Q: What does PBEsol on rescaled r2SCAN geometries give for a freestanding 1.16-nm-thick (100)-oriented thin film of Ir in Fm-3m, no. 225 (6 atomic layers, with 6.7 Cl atoms/nm² adsorbed in an ordered layer on the top face)?
A: The DOS(E_F) normalised by the number of atoms in the conductor is 0.880 states/(eV atom).

Task: estimate the DFT (r2SCAN) result for a freestanding 0.66-nm-thick (111)-oriented thin film of Rh in Fm-3m, no. 225 (3 atomic layers, with 8 N atoms/nm² adsorbed in an ordered layer on the top face) (remark: magnetic here, unlike the bulk, perhaps spuriously; functionals differ widely on its moments; the adsorbed layer is unstable against desorbing as molecules).
Answer: DOS(E_F) normalised by the number of atoms in the conductor 1.29 states/(eV atom)

Task: estimate the RPBE on rescaled r2SCAN geometries result for a free-standing [001] NW (diameter 0.59 nm) of Mo2N in I41/amd, no. 141 (18 atoms per repeat, as Mo12N6).
Answer: broadened density of states at the Fermi level (E_F in the band gap) 0.0663 states/(eV atom)

Q: What does r2SCAN on PBEsol geometries give for amorphous-phase Ni5Al3 (melt-quenched) (remark: a learned potential made the glass)?
A: The density of states at the Fermi level is 0.58 states/(eV atom) and the energy above the Cmmm crystal is 0.182 eV/atom.

Task: estimate the DFT (r2SCAN) result for a free-standing [100] NW (diameter 1.84 nm) of AlRh in Pm-3m, no. 221 (60 atoms per repeat, as Al30Rh30).
Answer: density of states at the Fermi level 0.178 states/(eV atom)

Q: What does DFT-PBEsol give for randomly located hydrogen interstitial defects (H_i) in CoSi in P213, no. 198 (12.0 per 100 lattice sites)?
A: The density of states at the Fermi level is 0.42 states/(eV atom).

Q: What does LDA on PBEsol geometries give for randomly located boron interstitial defects (B_i) in W in Im-3m, no. 229 (6.0 per 100 lattice sites)?
A: The density of states at the Fermi level is 0.52 states/(eV atom).

Task: estimate the r2SCAN on PBEsol geometries result for randomly distributed substitutional Si on Pd sites in PdSi in Pnma, no. 62 (6.2 per 100 lattice sites, or 12% of the Pd sites) (remark: a cell changed shape, which a film might not allow).
Answer: density of states at the Fermi level 0.31 states/(eV atom)

Task: estimate the DFT (r2SCAN) result for a free-standing [110] NW (diameter 0.49 nm) of Al2Cu in I4/mcm, no. 140 (11 atoms per repeat, as Al7Cu4) (remark: partly reconstructed from the ideal cut).
Answer: density of states at the Fermi level 0.194 states/(eV atom)

Task: estimate the RPBE on rescaled r2SCAN geometries result for a free-standing 1.15 nm diameter [110] nanowire of NiAl in Pm-3m (36 atoms per repeat, as Al18Ni18) (remark: functionals differ widely on its moments; its moments gain little, and may vanish with more k-points).
Answer: density of states at the Fermi level 0.779 states/(eV atom)

Task: estimate the PBEsol on rescaled r2SCAN geometries result for a freestanding 0.82-nm-thick (111)-oriented thin film of CoSi2 in Fm-3m, no. 225 (8 atomic layers, both faces Si-terminated and cut 1.53 Å above the next Si layer).
Answer: density of states at the Fermi level 0.315 states/(eV atom)

Q: What does LDA on PBEsol geometries give for randomly placed N vacancies in HfN in Fm-3m (2.9 per 100 lattice sites, or 6% of the N sites)?
A: The density of states at the Fermi level is 0.32 states/(eV atom).